Formula  Space group  System  Method  Remark  Defect formation enthalpy ΔHf [eV]
InZnScY  F-43m, No. 216  neutral yttrium antisite on the zinc site, 32-atom cell, chemical potentials of the pure elements  r2SCAN+SOC  -  1.29
In4Ba9  P-1, No. 2  neutral indium vacancy defect, supercell size: 26 atoms, chemical potential limit: In-rich  DFT-HSE06  doubtful: it includes the strain energy of another functional's geometry  1.09